Computed values

| crystal | method | Si–Cl bond length in the adsorbate [Å] |
|---|---|---|
| SiClOC(CH3)(CHC(CH3)(O)) adsorbed at the Ni/Si-terminated (111) face of NiSi | rev-vdW-DF2 | 2.08 |